DFT results

| Crystal | Case | Method | Remark | Result |
|---|---|---|---|---|
| Ga vacancy plus added H near the amorphous SiO2/amorphous InGaZnO4 interface | d_int = 2.6 Å (in a-InGaZnO4, from interface #1) | r²SCAN | one site in one model; one charge is only metastable; the glass itself may hold the carrier; includes a wider rearrangement of the stack; the same calculation in HSE06 missed its lab check | trap energy E_T − E_V for the +3/+2 transition, with respect to the a-InGaZnO4 valence band -0.11 eV |
| an O vacancy with 2 N in place of 2 O beside it near the interface of amorphous Al2O3 on amorphous InGaZnO4 | 0.2 Å into the amorphous InGaZnO4 from interface 1 | TASK | one site in one model; one charge is only metastable; the defect moves or rebonds away from this site; includes a wider rearrangement of the stack; an unsure charge correction; the same calculation in HSE06 missed its lab check | trap energy E_T − E_V for the +4/+3 transition, with respect to the a-InGaZnO4 valence band 2.52 eV |